Calculated properties

* Ag2B2TeSe3 [C2]: optB88-vdW (remark: doubtful: it includes the strain energy of another functional's geometry) alloy formation enthalpy from the I-42d parent compounds AgBSe2 and AgBTe2 4.662 meV per atom
* BaCaZn [P4/mmm]: PET-MAD-S 1.6 (machine-learned potential) (remark: without LO-TO splitting) highest-frequency Γ mode without LO–TO splitting 161 1/cm
* CuPt-ordered GaSb0.5As0.5 [R3m], m/n superlattice, m = 1, n = 1: BLYP mean density of states in a window of roughly ±0.4 eV centred on EF 0.085 states/eV per atom
* HgNO2 [P21/c], at 1.5 GPa: DD-RSH-CAM+SOC theoretical lowest direct bandgap 4.399 eV